{"compound": "self-trapped hole center in the peroxide configuration (q = +2) in a low-density (5.53 g/cm³) a-InGaZnO4 model", "system": "on atoms within a few Å of an O site at the VBM, initially bonded to Ga (1.83 Å), Zn (1.90 Å) and Zn (1.91 Å)", "method": "HSE06 (relaxed in HSE06)", "remark": "a learned potential made the glass; not checked against measurements, and a related check on crystals missed; one site in one model", "defect correlation energy U_eff [eV]": 0.04}
{"compound": "a-SiO2 (4.1 OH/nm²)", "system": "reaction O-H* + Zr(NMe2)4 → O-Zr(NMe2)3* + HNMe2 (Zr(NMe2)4 = tetrakis(dimethylamido)zirconium) at a full inhibitor layer of bis(dimethylamino)dimethylsilane (bound by SiMe2(NMe2)2 + H* → SiC4H12N* + C2H7N; 2.1 per nm²), less one molecule per cell,, 1.45 nm² supercell, gas pressure 10 Pa", "method": "transition-state theory on optB88-vdW//r2SCAN+rVV10", "remark": "not checked against measurements; an upper limit; one patch of a glass that a learned potential made; the reference layer relaxed to a lower form; the slab has a lower form; with estimated vibrations", "Arrhenius desorption energy E_des of the gaseous product, T = 250 °C [eV]": 0.62, "log10(k_des/s⁻¹) of the gaseous product at 250 °C": 11.4, "log10 of the reaction probability per impingement at T = 250 °C": 0.0}